Simulation summary

LC-ωPBE-D3(BJ)/SMD//B3LYP-D4 run on Si-H bond oxidation by H2O2 together with NH3 in water, with the SiH2(SiH3)-H cluster representing silicon, 3 more explicit waters, c(etchant) = 1 mol/L, etchant preassembled, oxidation in multiple steps (remark: this method missed its lab check) finished: reactant-complex free energy at 25 °C, referenced to the free reactants = 27.0 kJ mol⁻¹, free energy of the Si–O bond-forming transition state TS1 relative to the isolated reactants at 25 °C = 67.5 kJ mol⁻¹, G_rel of the intermediate (adduct, 25 °C, separated reactants as reference) = 62.2 kJ mol⁻¹, TS2 free energy at 25 °C referenced to infinitely separated reactants (H-O bond making, Si-H and O-O bond breaking) = 131.8 kJ mol⁻¹, product-complex free energy at 25 °C, referenced to the free reactants = -391.0 kJ mol⁻¹
ωB97M-V/C-PCM//B3LYP-D4 run on Ge–H bond cleavage in GeH3-H by NH2O⁻ in aqueous solution, direct reaction in 1 M etchant without forming an adduct, 3 extra explicit solvent waters (remark: this method missed its lab check) finished: reactant-complex free energy at 25 °C, referenced to the free reactants = 30.1 kJ mol⁻¹, free energy at 25 °C of the bond-cleaved intermediate with a new group on the centre, relative to the isolated reactants = 119.8 kJ mol⁻¹, ΔG(separated reactants → TS2) at 25 °C (H transfer) = 117.4 kJ mol⁻¹, product-complex free energy at 25 °C, referenced to the free reactants = 12.4 kJ mol⁻¹